DFT results

| crystal | symmetry | system | method | result |
|---|---|---|---|---|
| Ti3NbCoAl5 | P4mm | -3% uniaxial strain along [001] | DFT-r2SCAN | unit cell dimension a 2.839 Å; c 18.64 Å; ρ$_{calc}$ 4.758 g/cm³; mean distance to the closest neighbouring atom 2.699 Å; distance from cobalt to the closest atom in its first coordination shell 2.436 Å; d$_{max}$ from Co to its first coordination shell 2.439 Å |
| C6H4Br2S | P21/c | at 0.5 GPa | RS-DDH | calculated minimum vertical band gap 4.455 eV |
| K$_{3}$CuS$_{2}$ | I4$_{1}$/amd, no. 141 | - | DFT-HSE06 | average electron effective mass 0.42 mₑ |
| C2H6Cd | P21/c | +4.5% shear strain between [010] and [100] | rVV10 | E$_{strain}$ 0.328 meV atom⁻¹; shear stress 0.207 GPa |